{"compound": "Os₂Si₂Th", "space_group": "I4/mmm", "system": "uniaxial strain ∥ [001]: -1.5%", "method": "optB88-vdW", "density of states within about 0.2 eV of the Fermi level [states/eV per atom]": 0.496}
{"compound": "SrPbZrRuO6", "space_group": "Pmmm", "method": "r2SCAN meta-GGA", "density of states within about 0.2 eV of the Fermi level [states/eV per atom]": 0.461}
{"compound": "Cd3PSb", "space_group": "Cmme", "system": "on the lattice of Cd3PAs", "method": "DFT (PBE)", "density of states within about 0.2 eV of the Fermi level [states/eV per atom]": 0.222}
{"compound": "NbPtSe₄", "space_group": "P2/m", "system": "under 8 GPa pressure", "method": "DFT-LDA", "density of states within about 0.2 eV of the Fermi level [states/eV per atom]": 0.634}
{"compound": "As₂Fe₂LiZn", "space_group": "P4mm", "system": "uniaxial strain ∥ [001]: +2%", "method": "DFT (PBE)", "density of states within about 0.2 eV of the Fermi level [states/eV per atom]": 0.610, "energy relative to the unstrained cell [meV/atom]": 2.786, "uniaxial stress, positive in tension [GPa]": 2.825}
{"compound": "Al₆NbW", "space_group": "P4/mmm", "method": "optB86b-vdW", "density of states within about 0.2 eV of the Fermi level [states/eV per atom]": 0.451}
{"compound": "Mn3S2Se", "space_group": "I-4m2", "system": "-2.4% biaxial strain in the (001) plane", "method": "DFT-LDA", "remark": "not the ground state", "density of states within about 0.2 eV of the Fermi level [states/eV per atom]": 0.228, "spin polarisation near the Fermi level [%]": -28.02, "largest spin moment on one atom [μB]": 4.792}
{"compound": "S₂Se₂TiW", "space_group": "P-6m2", "method": "RPBE", "density of states within about 0.2 eV of the Fermi level [states/eV per atom]": 0.202}
{"compound": "C₄Si₄SnTi", "space_group": "P3m1", "method": "DFT (PBE)", "density of states within about 0.2 eV of the Fermi level [states/eV per atom]": 0.343}
{"compound": "Ni5AgSn2", "space_group": "Amm2", "system": "at 5 GPa", "method": "DFT (PBE)", "density of states within about 0.2 eV of the Fermi level [states/eV per atom]": 0.585}
{"compound": "FeCo3Ni3Ge", "space_group": "P4mm", "system": "-3.6% uniaxial strain along [100], other dimensions held", "method": "DFT (PBEsol)", "density of states within about 0.2 eV of the Fermi level [states/eV per atom]": 0.935, "spin polarisation near the Fermi level [%]": -27.03, "largest spin moment on one atom [μB]": 2.403, "energy relative to the unstrained cell [meV/atom]": 12.84, "uniaxial stress, positive in tension [GPa]": -11.17}
{"compound": "ordered SnSi₁.₅Ge₀.₅C₂", "space_group": "P3m1", "system": "-0.75% equibiaxial strain in (0001)", "method": "DFT-LDA", "density of states within about 0.2 eV of the Fermi level [states/eV per atom]": 0.151}
{"compound": "RuRhCo2", "space_group": "P3m1", "system": "+0.75% biaxial strain in the (0001) plane", "method": "DFT (PBE)", "density of states within about 0.2 eV of the Fermi level [states/eV per atom]": 1.052, "mean Fermi velocity [10⁵ m/s]": 3.616, "spin polarisation near the Fermi level [%]": -11.06, "largest spin moment on one atom [μB]": 1.774}
{"compound": "CdCuLaPd", "space_group": "F-43m", "method": "DFT (PBE)", "density of states within about 0.2 eV of the Fermi level [states/eV per atom]": 0.539, "mean Fermi velocity [10⁵ m/s]": 5.440}
{"compound": "Sc6NiTe2", "space_group": "P-62m", "system": "-0.8% uniaxial strain along [11-20]", "method": "DFT-LDA", "density of states within about 0.2 eV of the Fermi level [states/eV per atom]": 1.212, "energy relative to the unstrained cell [meV/atom]": -0.591, "uniaxial stress, positive in tension [GPa]": -0.246}
{"compound": "CsCl-type RuTi", "method": "optB86b-vdW", "density of states within about 0.2 eV of the Fermi level [states/eV per atom]": 0.262, "mean Fermi velocity [10⁵ m/s]": 7.174}